Calculations on the complex formed by an O-for-N substitution and the N vacancy in zinc-blende boron nitride (charge +1, spin 1/2, about Cs symmetry, nucleus: B with 4 N at 1.54 to 1.57 Å, 3.92 Å from the atom with the most spin, mean of 2 alike) with DD-PBE0 on HSE06 geometries (remark: this charge is never the stable one) yield an a_iso(¹¹B) of 6.69 MHz, a ¹¹B anisotropic hyperfine constant b (A∥ = a + 2b) of 1.33 MHz, a nuclear quadrupole coupling constant of ¹¹B of -0.06 MHz and a N↑ − N↓ in the atom's Voronoi cell of 0.009 electrons.